InCrO2 [C2/m], +1.5% biaxial (010) strain at constant perpendicular cell length by DFT (PBEsol) → density of states within about 0.4 eV of the Fermi level 0.404 states/eV per atom, largest spin moment on one atom 2.649 μB, energy relative to the unstrained cell 5.234 meV/atom, mean in-plane stress, positive in tension 4.408 GPa
Cs4Ag2PAs [Amm2] by revPBE0 → calculated band gap 2.39 eV